Q: What does sX-LDA give for Sc2Se2Te in No. 166?
A: The calculated smallest direct gap is 2.222 eV.

Task: estimate the HLE16 result for Ca3S2Se in P-3m1 (-1.2% biaxial strain in the (10-10) plane).
Answer: calculated smallest direct gap 3.637 eV

Task: estimate the GW (G0W0@PBEsol) result for Cs2Bi2O5 in P1 (-2.25% uniaxial strain along [100], other dimensions held).
Answer: calculated smallest direct gap 3.263 eV

Q: What does DFT-HSE06 give for BaCaO6SrW in No. 216 (with the lattice vectors of BaSrCaSeO6)?
A: The calculated smallest direct gap is 4.503 eV.